Computed values

c-indium sesquioxide, Mg substituting for In complexed with Hf substituting for In, charge +1, spin 1/2, on the In site with 6 O at a mean 2.18 Å and the In site with 6 O at a mean 2.19 Å, about C1 symmetry, nucleus: In with 6 O at 2.12 to 2.32 Å, 4.82 Å from the atom with the most spin | hybrid DFT (HSE06) | ¹¹⁵In nuclear quadrupole coupling constant: -93.0 MHz | asymmetry parameter η: 0.76 | net spin within the atom's Voronoi cell: 0.000 electrons | s-projected spin magnetization within the atom's PAW sphere: -0.002 electrons | local p-channel spin population (PAW-sphere projection): -0.001 electrons | d-orbital spin population in the atom's PAW sphere: 0.002 electrons